Simulation summary

MACE-MPA-0 (machine-learned potential) run on Cu4MnPd3 in Immm, No. 71 finished: lowest zone-center optical phonon frequency (negative if imaginary) = 90.23 cm^-1
SevenNet-l3i5+D3(BJ) (machine-learned potential) run on C14H18Cu2Cl4N2 in C2/m (remark: doubtful: it relaxed to a cell whose proportions differ from the given one's by over 8%) finished: lowest zone-center optical phonon frequency (negative if imaginary) = -309.8 cm^-1
GGA-PBEsol run on Au4Zr in I4/m, No. 87 finished: lowest zone-center optical phonon frequency (negative if imaginary) = 80.01 cm^-1
PET-OMat-S (machine-learned potential) run on ordered CuSn0.5Si0.5P2 in I-4, No. 82 finished: lowest zone-center optical phonon frequency (negative if imaginary) = 91.45 cm^-1
GGA-PBEsol run on ordered AlP0.5As0.5 in P3m1, No. 156 finished: lowest zone-center optical phonon frequency (negative if imaginary) = 59.81 cm^-1
SevenNet-0 (machine-learned potential) run on Ba2CdF6 in I4/mmm, No. 139 finished: lowest zone-center optical phonon frequency (negative if imaginary) = -51.02 cm^-1
PET-OMat-S (machine-learned potential) run on MnCo5Ga6 in Immm finished: lowest zone-center optical phonon frequency (negative if imaginary) = 105.2 cm^-1
PET-OMat-S (machine-learned potential) run on Zr3PdNi3Bi4 in Pm finished: lowest zone-center optical phonon frequency (negative if imaginary) = 39.31 cm^-1
PET-OMat-S (machine-learned potential) run on PdRuY in Imma, No. 74 finished: lowest zone-center optical phonon frequency (negative if imaginary) = 49.19 cm^-1
GGA-PBEsol run on Ag2AuMg3 in P4/mmm, No. 123 finished: lowest zone-center optical phonon frequency (negative if imaginary) = 70.10 cm^-1, optical reflectivity at a wavelength of 589 nm = 82.66 %, index of refraction n for 589 nm light = 1.335, optical extinction coefficient at a wavelength of 589 nm = 5.033, index of refraction n for 193 nm light = 0.753, optical extinction coefficient at a wavelength of 193 nm = 1.309
PET-OMAD-S (machine-learned potential) run on AlAs5BGa3 in R3m, No. 160 finished: lowest zone-center optical phonon frequency (negative if imaginary) = 43.11 cm^-1
PET-OMat-S (machine-learned potential) run on FeMoSe4 in P2/c finished: lowest zone-center optical phonon frequency (negative if imaginary) = 89.72 cm^-1
SevenNet-0 (machine-learned potential) run on CrMnF6 in R-3 finished: lowest zone-center optical phonon frequency (negative if imaginary) = -275.1 cm^-1
MACE-MPA-0 (machine-learned potential) run on BiCdIn in Pnma, No. 62 finished: lowest zone-center optical phonon frequency (negative if imaginary) = 12.07 cm^-1
MACE-MPA-0 (machine-learned potential) run on BaScCoO6 in P312 finished: lowest zone-center optical phonon frequency (negative if imaginary) = -54.22 cm^-1
PET-OMAD-S (machine-learned potential) run on HgPb5SeTe5 in P3m1, No. 156 finished: lowest zone-center optical phonon frequency (negative if imaginary) = 19.33 cm^-1
GGA-PBEsol run on O5Sc2Sr2 in P4/mmm, No. 123 finished: lowest zone-center optical phonon frequency (negative if imaginary) = -44.56 cm^-1, average ε∞ = 4.338, long-wavelength index of refraction (isotropic average) = 2.083, birefringence n∥ − n⊥ relative to the optic axis = -0.054
MACE-MPA-0 (machine-learned potential) run on Cd3OSi in Imma, No. 74 finished: lowest zone-center optical phonon frequency (negative if imaginary) = -45.83 cm^-1
MACE-MPA-0 (machine-learned potential) run on Co6NiTi5 in Immm, No. 71 finished: lowest zone-center optical phonon frequency (negative if imaginary) = 101.0 cm^-1
r²SCAN run on Cu9FeTi2 in P4/mmm, No. 123 (remark: doubtful) finished: lowest zone-center optical phonon frequency (negative if imaginary) = -208.1 cm^-1
MEAM (force field) run on MnFe4 in C2/m finished: lowest zone-center optical phonon frequency (negative if imaginary) = 122.8 cm^-1
PET-OMAD-S (machine-learned potential) run on In5AlP5Bi in P3m1 finished: lowest zone-center optical phonon frequency (negative if imaginary) = 18.73 cm^-1
PET-OMat-S+D3(BJ) (machine-learned potential) run on C26H28N4O2 in P21/c finished: lowest zone-center optical phonon frequency (negative if imaginary) = 35.32 cm^-1
GGA-PBEsol run on F6MgPt in P-31c, No. 163 finished: lowest zone-center optical phonon frequency (negative if imaginary) = 81.87 cm^-1